With DFT-LDA, we obtain for Mn₄NiCo₃ (space group Im3̄m) (remark: doubtful: it includes the strain energy of another functional's geometry) an excess enthalpy over a mechanical mixture of Pm3̄m NiMn and Pm3̄m CoMn of 15.28 meV atom⁻¹.